{"compound": "(100) silicon with a 2×1 dimer reconstruction and every dimer atom singly F-terminated", "system": "etch step (*Si)2(*SiF)Si• + SF4(g) → (*Si)2(*SiF)SiF + SF3(g) (the dangling bond taking F from SF4), 1.18 nm² cell", "method": "transition-state theory on rev-vdW-DF2//r2SCAN+rVV10", "remark": "r2SCAN+rVV10 missed its lab check on barriers; semilocal DFT tends to lower or remove radicals' barriers", "log10 reaction rate (s⁻¹ per free site, from gas, 1 Torr, 25 °C)": 4.3, "log10 reaction rate (s⁻¹ per free site, from gas, 1 Torr, 250 °C)": 3.4, "log10 reaction rate (s⁻¹ per free site, from gas, 1 Torr, 600 °C)": 3.2, "base-10 logarithm of the first-order rate constant in s⁻¹ for reaction of the adsorbed reactant at 25 °C": 9.7, "base-10 logarithm of the first-order rate constant in s⁻¹ for reaction of the adsorbed reactant at 250 °C": 11.4, "base-10 logarithm of the first-order rate constant in s⁻¹ for reaction of the adsorbed reactant at 600 °C": 12.3}
{"compound": "bare Rh(111)", "system": "reaction NH3 → NH2* + H* (dissociative adsorption), 0.99 nm² cell", "method": "transition-state theory on rev-vdW-DF2//r2SCAN+rVV10", "remark": "r2SCAN+rVV10 missed its lab check on barriers; its electronic state is in doubt; r2SCAN+rVV10's magnetism here may be an artefact", "base-10 logarithm of the per-site rate (s⁻¹, per free site) of barrier crossing from the gas at 1 Torr and 300 °C": 0.6, "base-10 logarithm of the per-site rate (s⁻¹, per free site) of barrier crossing from the gas at 1 Torr and 400 °C": 0.9, "log₁₀ of the first-order rate constant for reaction from the adsorbed state, in s⁻¹, at 100 °C": -4.1, "log₁₀ of the first-order rate constant for reaction from the adsorbed state, in s⁻¹, at 200 °C": -0.6, "log₁₀ of the first-order rate constant for reaction from the adsorbed state, in s⁻¹, at 300 °C": 1.6, "log₁₀ of the first-order rate constant for reaction from the adsorbed state, in s⁻¹, at 400 °C": 3.2}